chalcopyrite MgSiP2 (space group I-42d), -1.5% uniaxial strain along [110] / PBEsol / hole effective mass (harmonic mean over directions): 0.344 m₀ / E_strain: 1.073 meV/atom / longitudinal stress in uniaxial tension (+) or compression (−): -1.104 GPa